Computed values

## Ru(0001) with a quarter monolayer of atomic oxygen adsorbed at hcp hollows in a (2×2) arrangement, adsorbed product of the step RuCp2 → Ru(C5H5)* + C5H5*, adsorbate coverage of 0.99 per nm²
r2SCAN on r2SCAN+rVV10 geometries results
remark: the product may have lower forms
work function Φ of the adsorbate/substrate system: 3.92 eV

## clean Rh(111) surface, reacted SiH4 (split into SiH (on Rh) and 3 × H (on Rh)), adsorbate coverage of 1.01 per nm²
r2SCAN on r2SCAN+rVV10 geometries results
remark: other products may be lower
work function Φ of the adsorbate/substrate system: 4.98 eV